First-principles data

vdW-DF-C09 run on PbMg₂BaSb (#25) (remark: doubtful: it includes the strain energy of another functional's geometry) finished: mixing enthalpy with respect to P4/nmm BaMg₂Pb₂ and P4/nmm BaMg₂Sb₂ = -11.36 meV per atom
vdW-DF-C09 run on PbMg₄Ba₂Sb₃ (#115) (remark: doubtful: it includes the strain energy of another functional's geometry) finished: mixing enthalpy with respect to P4/nmm BaMg₂Pb₂ and P4/nmm BaMg₂Sb₂ = 9.770 meV per atom